Simulation summary

orthorhombic BiO3Rh in Cmcm, No. 63 by r2SCAN -> nearest-neighbour Rh–O distance 2.04 angstrom, nearest-neighbour Bi–O distance 2.27 angstrom
monoclinic As2O8RaTi in C2/m, No. 12 by r2SCAN -> nearest-neighbour As–O distance 1.66 angstrom, nearest-neighbour Ti–O distance 1.90 angstrom, nearest-neighbour Ra–O distance 2.86 angstrom
orthorhombic Ga4Mg4Sr3 in Immm, No. 71 by r2SCAN -> shortest Ga–Ga distance 2.60 angstrom, nearest-neighbour Mg–Ga distance 2.87 angstrom, nearest-neighbour Sr–Ga distance 3.32 angstrom
hexagonal LiMgTl in P6_3/mmc, No. 194 by r2SCAN -> nearest-neighbour Li–Tl distance 2.79 angstrom, shortest Mg–Mg distance 3.05 angstrom
tetragonal Ir5Ru4Zn in P4/mmm, No. 123 by r2SCAN -> nearest-neighbour Ru–Ir distance 2.63 angstrom, shortest Zn–Zn distance 2.70 angstrom
orthorhombic Cs2CuMoS4 in Fddd, No. 70 by r2SCAN+rVV10 -> nearest-neighbour Mo–S distance 2.26 angstrom, nearest-neighbour Cu–S distance 2.30 angstrom, nearest-neighbour Cs–S distance 3.54 angstrom
rhombohedral AuBi2Cs3Rb2 in R-3m, No. 166 by r2SCAN+rVV10 -> nearest-neighbour Au–Bi distance 2.74 angstrom, nearest-neighbour Rb–Bi distance 3.74 angstrom, nearest-neighbour Cs–Au distance 3.76 angstrom, nearest-neighbour Cs–Rb distance 3.96 angstrom
orthorhombic Zn(NH3)CO3 in Pna2_1, No. 33 by r2SCAN+rVV10 -> nearest-neighbour N–H distance 1.02 angstrom, nearest-neighbour C–O distance 1.27 angstrom, nearest-neighbour Zn–O distance 1.95 angstrom
trigonal BaCoO6Ru in P312, No. 149 by r2SCAN+U -> nearest-neighbour Co–O distance 1.87 angstrom, nearest-neighbour Ru–O distance 1.88 angstrom, nearest-neighbour Ba–O distance 2.67 angstrom
monoclinic NbSe3 in P2_1/m, No. 11 by r2SCAN+rVV10 -> shortest Se–Se distance 2.57 angstrom, nearest-neighbour Nb–Se distance 2.64 angstrom
cubic K3SbTe3 in P2_13, No. 198 by r2SCAN+rVV10 -> nearest-neighbour Sb–Te distance 2.80 angstrom, nearest-neighbour K–Te distance 3.46 angstrom
orthorhombic CsF2PuSe in Cmcm, No. 63 by r2SCAN+rVV10 -> nearest-neighbour Pu–F distance 2.19 angstrom, nearest-neighbour Pu–Se distance 2.96 angstrom, nearest-neighbour Cs–F distance 2.98 angstrom